otherwise clean silicon(001) with the 2×1 reconstruction, reaction SnCl3* → SnCl2* + Cl* (decomposition of an adsorbed fragment; the group's Cl moves to a surface Si atom that is three or more bonds from its site, and its Sn atom bonds to a surface Si atom that is three or more bonds from its site) at neighbouring atoms of two dimers in one row (Si-SnCl3 and Si-Cl), 2.36 nm² surface cell; RPBE//r²SCAN+rVV10 (remark: r2SCAN+rVV10 missed its lab check on barriers; a state with two lone dangling bonds may have a lower, spin-polarized form; the surface rearranged as it relaxed); E_a 0.34 eV; activation barrier for the reverse reaction 0.39 eV
hydroxylated α-cristobalite SiO2(101) with 4.9 single silanols per nm², reaction O-WF5* + H2 → O-WHF4* + HF (co-reactant's ligand exchange; following O-H* + WF6 → O-WF5* + HF; the grafted W is bonded to one O of the surface), surface cell area 1.63 nm²; r²SCAN+rVV10 (remark: this method missed its lab check on barriers); activation barrier from the adsorbed state 1.69 eV; relative energy of the transition state (zero = separated reactants) 1.61 eV; backward barrier from the adsorbed products 0.65 eV; maximum uphill energy along the full pathway through desorption, from any state to any later one 1.69 eV
Ge(100)-(2×1):OH,H with one OH and one H per dimer and the OH groups aligned along one side of the row, reaction O-H* + Sn(NMe2)4 → O-Sn(NMe2)3* + HNMe2 (first ligand exchange), surface cell area 1.28 nm²; rev-vdW-DF2//r²SCAN+rVV10 (remark: r2SCAN+rVV10 missed its lab check on barriers); activation barrier from the adsorbed state 0.05 eV; relative energy of the transition state (zero = separated reactants) -0.98 eV; backward barrier from the adsorbed products 0.35 eV; maximum uphill energy along the full pathway through desorption, from any state to any later one 0.33 eV
β-Si3N4(0001) (θ_F = 6.0 nm⁻², θ_NH = 6.0 nm⁻²), ligand transfer F* + SiCl(CH3)3 → Cl* + SiF(CH3)3, which hands Cl to a top Si atom (originally bonded to 3 N and 1 F), surface unit cell of 1.50 nm²; r²SCAN+rVV10 (remark: this method missed its lab check on barriers); intrinsic activation energy (relative to the adsorbed reactant) 2.45 eV; apparent activation barrier relative to the separated reactants 1.99 eV; backward barrier from the adsorbed product state 2.33 eV; effective activation energy E_a,eff (largest uphill climb from any state to a later one, desorption included) 2.45 eV